Computed values

## TaNi2Si2 [I4/mmm], on the lattice of HfNi2Si2
DFT (PBEsol) results
remark: without LO-TO splitting
highest-frequency Γ mode without LO–TO splitting: 533 cm-1

## Ag2BaGe2 [I4/mmm]
DFT (r2SCAN) results
remark: without LO-TO splitting
highest-frequency Γ mode without LO–TO splitting: 191 cm-1

## Sn2AuSb [R-3m]
PET-OMat-S (machine-learned potential) results
remark: without LO-TO splitting
highest-frequency Γ mode without LO–TO splitting: 108 cm-1

## ZrSe2 (zirconium(IV) selenide) [P6_3mc], keeping the TiSe2 lattice
r²SCAN+rVV10 results
remark: without LO-TO splitting
highest-frequency Γ mode without LO–TO splitting: 299 cm-1